AgCdSbSe2 (No. 11)
functional: DFT (PBEsol)
remark: doubtful
density: 7.011 g/cm³
lattice constant a: 5.927 Å

AlMn2S8Ti3 (No. 166)
functional: DFT (PBEsol)
formation energy: -1.13 eV per atom

BrCs2F6Fe (No. 139)
functional: rMS-RPBEl
largest spin moment on one atom: 2.761 μB

AgAlCuInTe4 (No. 82)
functional: r2SCAN meta-GGA
formation energy: -0.39 eV per atom